Calculations on a complex of boron substituting for carbon and magnesium substituting for silicon in 4H-SiC (4H polytype, charge -2, spin 1/2, on the quasi-cubic site of C and the quasi-cubic site of Si, about C3v symmetry, nucleus: Si with 1 B at 1.89 Å and 3 C at 1.89 to 1.92 Å, 1.89 Å from the atom with the most spin, mean of 3 alike) with DD-PBE0 on HSE06 geometries yield an atomic spin population (Voronoi partitioning) of 0.020 electrons.
With DD-PBE0 on HSE06 geometries, we obtain for Al on La's site next to a vacancy of O in hexagonal La2O3 in P-3m1 (charge -2, spin 1, on the O site with 4 La at a mean 2.39 Å, about C1 symmetry, nucleus: La with 7 O at 2.31 to 2.75 Å, 8.73 Å from the atom with the most spin) (remark: the ground state is unsure; probably depends on the cell's size) an atomic spin population (Voronoi partitioning) of 0.007 electrons.
Calculations on a complex of lanthanum substituting for hafnium and an interstitial copper atom in monoclinic HfO$_2$ in P2$_1$/c, #14 (charge +1, spin 1/2, about C1 symmetry, nucleus: La with 7 O at 2.23 to 2.46 Å, part of the defect, 3.07 Å from the atom with the most spin) with PBEsol on HSE06 geometries yield an atomic spin population (Voronoi partitioning) of -0.001 electrons.
With DD-PBE0 on HSE06 geometries, we obtain for a complex of substitutional bismuth and substitutional selenium in diamond cubic Si (charge 0, spin 1/2, about C3v symmetry, nucleus: Se with 3 Si at 2.42 to 2.44 Å and 1 Bi at 3.16 Å, part of the defect, 2.42 Å from the atom with the most spin) (remark: probably depends on the cell's size) an atomic spin population (Voronoi partitioning) of 0.034 electrons.
With PBEsol on HSE06 geometries, we obtain for technetium substituting for tin in rutile SnO$_2$ in P4$_2$/mnm, #136 (charge +2, spin 1/2, about D2h symmetry, nucleus: Tc with 6 O at 1.89 to 1.93 Å, part of the defect and with the most spin) an atomic spin population (Voronoi partitioning) of 0.723 electrons.
With hybrid DFT (HSE06), we obtain for a complex of silicon on the nitrogen site and titanium substituting for silicon in beta-Si$_3$N$_4$ (charge +2, spin 3/2, on the N site with 3 Si at a mean 1.74 Å, about Cs symmetry, nucleus: Si with 3 N at 1.73 to 1.76 Å, 2.56 Å from the atom with the most spin, mean of 2 alike) (remark: the ground state is unsure) an atomic spin population (Voronoi partitioning) of 0.171 electrons, a net s-electron spin within the atom's projector augmented-wave sphere of 0.020 electrons, a site-projected net spin of p character (PAW sphere) of 0.045 electrons and a d-projected spin magnetization within the atom's PAW sphere of 0.013 electrons.
With r2SCAN on HSE06 geometries, we obtain for technetium substituting for zirconium in baddeleyite (ZrO$_2$) (charge -3, spin 1, about C1 symmetry, nucleus: Zr with 7 O at 2.05 to 2.29 Å, 3.19 Å from the atom with the most spin) (remark: this charge is never the stable one; the ground state is unsure) an atomic spin population (Voronoi partitioning) of 0.005 electrons.
Calculations on manganese substituting for hafnium in hafnium zirconium oxide HfZrO$_4$ in Pc, #7 (polar orthorhombic phase, Hf and Zr in alternate (001) planes, charge -2, spin 5/2, about C1 symmetry, nucleus: Hf with 7 O at 2.05 to 2.28 Å, 3.69 Å from the atom with the most spin) with DD-PBE0 on HSE06 geometries yield an atomic spin population (Voronoi partitioning) of 0.005 electrons.